Crystal & Space group & Case & Theory & Result \\
\hline
InN & #216 & +2.4% strain along [111], no Poisson relaxation & GFN1-xTB (tight binding) & elastic strain energy 3.670 meV/atom; uniaxial stress σ (positive in tension) 2.867 GPa \\
Zn$_{2}$Sn$_{2}$PAs$_{3}$ & #5 & - & MACE-MPA-0 (machine-learned potential) & K$_{0}$ 63 GPa \\